hybrid DFT (HSE06) run on Mg1 Pt7 (Fm-3m), Ag on the Pt site (Ag_Pt) (next to 12 Pt), 1 in 28 finished: density of states within about 0.4 eV of the Fermi level = 0.792 states/eV per atom
DFT (LDA) run on Bi1 Zr8 (I4/mmm), neutral Bi interstitial (Bi_i), 27-atom cell finished: density of states within about 0.4 eV of the Fermi level = 1.118 states/eV per atom
hybrid DFT (HSE06) run on Pd3 Se4 (P-1), S on the Se site (S_Se) (5-fold site), 1 in 20 finished: density of states within about 0.4 eV of the Fermi level = 0.371 states/eV per atom
hybrid DFT (HSE06) run on AuAg2 (I4/mmm), Pt substituting for Ag, 1 in 18 (remark: doubtful) finished: density of states within about 0.4 eV of the Fermi level = 0.212 states/eV per atom